First-principles data

At the DFT (PBEsol) level, the fcc Cu Σ5(310)[001] symmetric tilt grain boundary with substitutional Al (40-site bicrystal, 3.6 Å wide at its narrowest, GBs every 12 Å, one Al atom per 0.20 nm² of GB, strained along the GB normal at 0 K with lateral lattice constants fixed, ε = 0 at the pristine bicrystal length, positive = tensile) shows a normal stress (at 18% strain) of 19.3 GPa and a normal stress (at 21% strain) of 20.2 GPa.

According to RPBE, the (112)[1-10] symmetric tilt grain boundary in C11b MoSi2 (tension ⊥ GB, T = 0 K, fixed lateral cell, 42-site bicrystal, min. width 4.5 Å, GB–GB distance 14 Å, E_cut 450 eV, ε vs. clean bicrystal length, tension > 0) (remark: not fully relaxed) has a normal stress (at 12% strain) of 13.7 GPa.

According to RPBE, the Σ3 (111)[1-10] STGB in fcc Ag (tension ⊥ GB, T = 0 K, fixed lateral cell, 12-site bicrystal, min. width 2.9 Å, GB–GB distance 14 Å, E_cut 450 eV, ε vs. clean bicrystal length, tension > 0) has a normal stress (at 18% strain) of 9.3 GPa, a normal stress (at 18.75% strain) of 9.3 GPa, a normal stress (at 19.5% strain) of 9.3 GPa and a normal stress (at 21% strain) of 9.2 GPa.

According to RPBE, Ga on Al sites at the Σ9 (221)[1-10] STGB in fcc Al (80-site bicrystal, 5.6 Å wide at its narrowest, GBs every 14 Å, one Ga atom per 0.48 nm² of GB, strained along the GB normal at 0 K with lateral lattice constants fixed, ε = 0 at the pristine bicrystal length, positive = tensile) has a normal stress (at 18% strain) of 7.5 GPa and a normal stress (at 18.75% strain) of 7.7 GPa.

According to RPBE, a perfect crystal of fluorite NiSi2 (smallest cell, too small to slip, elongated along the normal to (111) at 0 K without lateral cell relaxation or shear, tensile stress counted positive) has a normal stress (at 0% strain) of -0.1 GPa, a normal stress (at 3% strain) of 6.2 GPa, a normal stress (at 6% strain) of 10.7 GPa, a normal stress (at 9% strain) of 13.8 GPa, a normal stress (at 12% strain) of 16.1 GPa and a normal stress (at 15% strain) of 18.0 GPa.

According to DFT (PBEsol), interstitial N at the Σ5 (310)[001] symmetric tilt grain boundary in bcc Mo (52-site bicrystal, 5.2 Å wide at its narrowest, GBs every 13 Å, one N atom per 0.31 nm² of GB, strained along the GB normal at 0 K with lateral lattice constants fixed, ε = 0 at the pristine bicrystal length, positive = tensile) (remark: not fully relaxed; a rearranged structure's, as it has already given way in part) has a normal stress (at 15% strain) of 19.2 GPa, a normal stress (at 18% strain) of 18.1 GPa and a normal stress (at 21% strain) of 18.4 GPa.

At the DFT (PBEsol) level, the Σ3 (111)[1-10] STGB in fcc Au (tension ⊥ GB, T = 0 K, fixed lateral cell, 12-site bicrystal, min. width 2.9 Å, GB–GB distance 14 Å, E_cut 450 eV, ε vs. clean bicrystal length, tension > 0) shows a normal stress (at 0% strain) of 0.2 GPa, a normal stress (at 3% strain) of 6.0 GPa, a normal stress (at 6% strain) of 10.0 GPa, a normal stress (at 9% strain) of 12.9 GPa, a normal stress (at 12% strain) of 15.0 GPa and a normal stress (at 12.75% strain) of 12.5 GPa.

According to RPBE, Th substituting for Ir at the Σ5 (310)[001] symmetric tilt grain boundary in fcc Ir (one Th atom per 0.23 nm² of boundary, pulled along its normal at 0 K with the lateral lattice held, 44-site bicrystal 3.9 Å across at its narrowest with boundaries 14 Å apart, strain counted from the clean bicrystal's length, tension positive) has a normal stress (at 0% strain) of -11.1 GPa, a normal stress (at 3% strain) of 3.1 GPa, a normal stress (at 6% strain) of 13.6 GPa, a normal stress (at 9% strain) of 19.9 GPa, a normal stress (at 12% strain) of 21.4 GPa and a normal stress (at 18% strain) of 18.2 GPa.